compound	symmetry	theory	result	lab value
YB3O6	Ibam, orthorhombic	r2SCAN	VB1–VB2 splitting 0.24 eV	-
Cr2CAs	P63/mmc	r2SCAN	Fermi-level density of states 0.41 per eV per atom	-
ScCuAl	Imma	r2SCAN	lightness in the CIE L*a*b* color space 78; a* 3; b* coordinate in CIELAB colour space 14; C* 14	-
CsCuPuSe3	Cmcm	r²SCAN+rVV10 shifted to the HSE06 gap	theoretical absorption threshold measured from the band-gap energy 0.32 eV; lowest photon energy with direct absorption coefficient α_dir ≥ 10 μm⁻¹ 1.51 eV; α_dir(589 nm) 28 per μm; theoretical maximum power conversion efficiency of a 0.5 μm thick solar cell from direct absorption 22.7 %	-
Sb2OSe2	Cmc21	r2SCAN	electron effective mass along the c axis 0.26 m_0; electron effective mass along a 0.27 m_0; electron effective mass m_e* along the b direction 0.33 m_0	-
Li2PbUSe4	P2/m, monoclinic	r2SCAN	electron effective mass m* 4.50 m_0	-
InBr	Cmcm	r²SCAN+rVV10	C11 29.3 GPa; C12 14.3 GPa; C13 21.8 GPa; C22 33.9 GPa; C23 12.9 GPa; C33 30.6 GPa	-
Na2ThSnTe4	P2/m, monoclinic	r²SCAN+rVV10	Bader partial charge averaged over Na sites 0.85 e; Bader partial charge averaged over Th sites 2.04 e; Bader partial charge averaged over Sn sites 0.77 e; Bader partial charge averaged over Te sites -1.13 e	-
Na2FeO3	P-1, triclinic	r²SCAN with spin–orbit coupling	magnetic anisotropy constant K 2.15 MJ/m³; magnetic anisotropy energy (MAE) 0.87 meV per magnetic atom	-
LaAg2In2	I4/mmm, tetragonal	r2SCAN	Bader partial charge averaged over La sites 1.55 e; Bader partial charge averaged over Ag sites -0.57 e; Bader partial charge averaged over In sites -0.20 e	-
EuNi2P2	I4/mmm, tetragonal	HSE06	theoretical band gap 0.00 eV	band gap = 0 eV (ThCr2Si2 type, a metal, no gap)
Pd9ZnSb2	P4/mmm	r2SCAN	Fermi-level density of states 0.27 per eV per atom	-